Crystal & Space group & Functional & Remark & Result & lab value \\
\hline
orthorhombic YNiO3 & Pnma & r2SCAN & - & modulus of rigidity (G) 89 GPa; elastic modulus 233 GPa & - \\
Fr2Nd2MgCdPo6 & P3m1 & r2SCAN+rVV10 & - & theoretical density 6.99 g/cm^3; energy above the convex hull of competing phases 65 meV atom⁻¹ & - \\
orthorhombic CrSnF7 & Imma & r2SCAN+U+rVV10 & - & volume 14 Å³/atom & - \\
orthorhombic Ti2FeCoSi & Imm2 & r2SCAN & - & theoretical density 5.85 g/cm^3; energy above the convex hull of competing phases 210 meV atom⁻¹; cohesive energy E_c 5.06 eV/atom; N(E_F) 0.75 per eV per atom & - \\
triclinic FeScRuO5 & P-1 & r2SCAN+U & - & volume 11 Å³/atom & - \\
triclinic Ba2MoN2 & P-1 & r2SCAN+rVV10 & - & volume 24 Å³/atom & - \\
tetragonal NaThFe4Si4 & P4/mmm & r2SCAN & - & theoretical density 6.13 g/cm^3; cohesive energy E_c 4.70 eV/atom; N(E_F) 0.408 per eV per atom & - \\
BaPrZnSbO6 & R3 & r2SCAN & 4f moments left out & magnetization M 0.0 μB per atom & - \\
LiCu3MnTeO6 & C2 & r2SCAN+U & - & volume 12 Å³/atom & - \\
cubic MgPo & Fm-3m & r2SCAN & - & E_f -0.7 eV/atom & - \\
orthorhombic LaCrO3 & Imma & r2SCAN+U & - & theoretical density 6.75 g/cm^3; energy above the convex hull of competing phases -125 meV atom⁻¹ & LaCrO3 (Pnma): density 6.7 g/cm³ \\
orthorhombic BaSrGe & Pnma & r2SCAN & - & theoretical bandgap 0.2 eV & - \\